First-principles data

AgZnVS3O (P1, #1) by BLYP (remark: doubtful: it includes the strain energy of another functional's geometry) -> energy of mixing ΔE_mix (reference states: AgZnVO4 and AgZnVS4, both in space group I-4) -9.121 meV per atom